Calculated properties

formula; space group; method; remark; energy of the lowest plasmon for the best-conducting or the mean polarisation [eV]
Ti4WC5; R-3m; r²SCAN, for the best-conducting or the mean polarisation; above a zero of ε1 at 0.47 eV that is too damped to count; 12.51
tetragonal Nb5Ge3; -; r²SCAN, for the best-conducting or the mean polarisation; above a zero of ε1 at 0.74 eV that is too damped to count; 20.13
A15 Mo3Ge; -; r²SCAN, for the best-conducting or the mean polarisation; above a zero of ε1 at 1.32 eV that is too damped to count; 21.95
Hf3Cu4Si4; Immm; r²SCAN, for the best-conducting or the mean polarisation; above a zero of ε1 at 0.99 eV that is too damped to count; 18.43
Fe5Co6Ge; Immm; r²SCAN, for the best-conducting or the mean polarisation; above a zero of ε1 at 1.59 eV that is too damped to count; 16.20
Y2ScS3; P-3m1; r²SCAN, for the best-conducting or the mean polarisation; -; 3.01
Ni19Ge12; C2; r²SCAN, for the best-conducting or the mean polarisation; above a zero of ε1 at 2.64 eV that is too damped to count; 18.11
Zr6N5; C2/m; r²SCAN, for the best-conducting or the mean polarisation; above a zero of ε1 at 3.67 eV that is too damped to count; 14.42